Computed values

Task: estimate the r2SCAN+D3(BJ)-ATM result for Lu2SiSe (space group R-3m).
Answer: cell volume per atom 22.7 Å^3/atom

Q: What does r2SCAN0 give for LuAuTe2 (space group R-3m) (on the lattice of ScAuTe2)?
A: The calculated lowest direct bandgap is 2.694 eV.

Task: estimate the PET-OMat-S (machine-learned potential) result for Ag2HgSnSTe3 (space group Cm).
Answer: VRH shear modulus G 12.80 GPa, polycrystalline Young's modulus (Hill) 34.41 GPa, VRH Poisson's ratio 0.344, polycrystalline longitudinal sound velocity 2.969 km/s, polycrystalline transverse sound velocity 1.449 km/s and Debye temperature (elastic) 152.1 K

Task: estimate the DFT-PBEsol result for RbBaSrO6Cl (space group R3m).
Answer: calculated lowest direct bandgap 1.176 eV

Q: What does PET-MAD-S 1.6 (machine-learned potential) give for orthorhombic LaGaO3 (space group Pnma) (strained +1.2% in shear between [100] and [010])?
A: The ΔE vs. the undeformed cell is 0.487 meV per atom and the shearing stress (τ) is 1.074 GPa.

Task: estimate the Stillinger-Weber (force field) result for Cd3Hg3Se5Te (space group P3m1) (under biaxial strain of -0.5% in the (10-10) plane).
Answer: ΔE vs. the undeformed cell 0.399 meV per atom and mean in-plane stress σ∥ (positive = tensile) -0.446 GPa

Task: estimate the evGW0@PBEsol result for ZrSn2O6 (space group P-31m).
Answer: calculated energy gap 5.05 eV

Task: estimate the hybrid DFT (HSE06) result for MgCd3TeS3 (space group Cm).
Answer: maximum phonon frequency at Γ (simulation cell) 331.1 cm^-1 and enthalpy of mixing ΔH_mix from the I-42m end members MgCd3Te4 and MgCd3S4 25.19 meV per atom

Task: estimate the vdW-DF-cx result for K2CuIrH6 (space group P-3m1) (+1% biaxial strain in the (0001) plane).
Answer: wavenumber of the lowest-lying optical phonon at the Brillouin zone centre (negative if imaginary) -35.34 cm^-1

Q: What does DFT (r2SCAN) give for Pt3Rh (space group P-6m2) (in the unit cell of Pt3Au)?
A: The ωp ∥ c is 5.842 eV, the directionally averaged resistivity–mean free path product is 5.620 10⁻¹⁶ Ω m², the in-plane ρ0 × λ (⊥ c) is 4.873 10⁻¹⁶ Ω m² and the c-axis resistivity–mean free path product is 8.102 10⁻¹⁶ Ω m².

Task: estimate the DFT-PBEsol result for La2RhNi2 (space group Immm).
Answer: bulk modulus B0 101 GPa

Task: estimate the DFT (r2SCAN) result for Hf2VSi2Ge (space group Cmmm).
Answer: enthalpy of formation -0.33 eV/atom

Task: estimate the SevenNet-l3i5+D3(BJ) (machine-learned potential) result for Sr2ZnBi2 (space group Cmc2_1) (remark: doubtful: it relaxed to a cell whose proportions differ from the given one's by over 8%).
Answer: maximum phonon frequency at Γ (simulation cell) 141.4 cm^-1

Task: estimate the DFT (r2SCAN) result for Lu2Ga (space group I4/mmm) (on the lattice of Y2Ga).
Answer: mean nearest-neighbor separation 3.118 angstrom and mean distance d_avg of the 13 nearest atoms from the Lu site 3.462 angstrom

Q: What does hybrid DFT (HSE06) give for NaZr2BiTe2 (space group R-3m) (at 3 GPa)?
A: The near-Fermi-level density of states (DOS, window half-width ≈ 0.2 eV) is 0.297 states/eV per atom.

Task: estimate the HISS result for TaIr (space group I4_1/amd).
Answer: bulk modulus B0 319 GPa

Task: estimate the hybrid DFT (HSE06) result for Ta2VC (space group P6_3/mmc) (in the unit cell of Ta2AlC).
Answer: magnetic moment 0.59 μB/atom

Task: estimate the DFT (r2SCAN) result for BaMg2S3 (space group P-3m1) (remark: without LO-TO splitting).
Answer: ω_max(Γ) 349 cm^-1

Task: estimate the r2SCAN+D3(BJ)-ATM result for BaCdBO3F (space group P-6) (in the unit cell of BaZnBO3F).
Answer: static εr 12.4

Q: What does TASK give for Ba2SCl2 (space group P-3m1)?
A: The me* is 0.66 m₀.

Task: estimate the SG4 result for RbLi2ScSb2 (space group P-3m1).
Answer: enthalpy of formation -0.65 eV/atom

Q: What does hybrid DFT (HSE06) give for K2Mg2Si2O7 (space group P-31m) (pressure: 3 GPa)?
A: The volumetric change is -2.369 %.

Q: What does hybrid DFT (HSE06) give for Ba6MgZnO8 (space group R32) (remark: doubtful: it includes the strain energy of another functional's geometry)?
A: The enthalpy of mixing ΔH_mix from the R-3c end members Ba3ZnO4 and Ba3MgO4 is -0.121 meV per atom.

Task: estimate the DFT-PBEsol result for La2InGe (space group Fm-3m).
Answer: enthalpy of formation -0.56 eV/atom

Task: estimate the hybrid DFT (HSE06) result for Sr2CuO4 (space group I4/mmm) (pressure: 8 GPa).
Answer: near-Fermi-level density of states (DOS, window half-width ≈ 0.2 eV) 0.087 states/eV per atom

Task: estimate the DFT-PBEsol result for Be2ZnCdSe4 (space group Pm).
Answer: VRH shear modulus G 32.61 GPa, polycrystalline Young's modulus (Hill) 84.02 GPa, maximum phonon frequency at Γ (simulation cell) 530.2 cm^-1, enthalpy of mixing ΔH_mix from the Pmn21 end members BeZnSe2 and BeCdSe2 5.911 meV per atom, VRH Poisson's ratio 0.288 and polycrystalline longitudinal sound velocity 4.611 km/s

Experimentally, unstrained Cu2HgSiSe4 (wurtz-stannite, Pmn21) has a density of 6.248 g/cm³ (300 K, X-ray).
Task: estimate the hybrid DFT (HSE06) result for Cu2HgSiSe4 (space group I-42m) (-3% biaxial strain in the (001) plane).
Answer: length of lattice vector a 5.579 angstrom, cell length c 11.45 angstrom, crystallographic density Dx 6.262 g/cm3, mean nearest-neighbor separation 2.366 angstrom, min. Se–1NN distance 2.289 angstrom and largest Se–ligand distance in the first coordination shell 2.640 angstrom

Task: estimate the hybrid DFT (HSE06) result for Na2HgBr2I2 (space group P1) (in the unit cell of Ag2HgBr2I2).
Answer: calculated lowest direct bandgap 3.232 eV

Task: estimate the LAK result for B4N3P (space group Pm) (remark: doubtful: it includes the strain energy of another functional's geometry).
Answer: enthalpy of formation -0.57 eV/atom

As measured, In0.5Al0.5N (alloy, wurtzite, P63mc) has an optical gap of 2.56 eV (film, sputtered on sapphire, degenerate n-type 10^20-10^21 cm-3, Burstein-Moss shifted).
Task: estimate the DFT-PBEsol result for ordered In0.5Al0.5N (space group Pmn2_1) (under uniaxial strain of +1.6% in the [010] direction, other dimensions fixed).
Answer: calculated energy gap 0.95 eV

Task: estimate the HLE17 result for CoBi2O6 (space group P-31m) (under uniaxial strain of +2.4% in the [0001] direction, other dimensions fixed).
Answer: near-Fermi-level density of states (DOS, window half-width ≈ 0.2 eV) 0.162 states/eV per atom, spin polarization near EF -95.80 % and largest local spin magnetic moment μ_spin 2.672 Bohr magnetons

Q: What does PET-MAD-S 1.6 (machine-learned potential) give for RbBrF2 (space group P6_3/mmc)?
A: The enthalpy of formation is -1.95 eV/atom.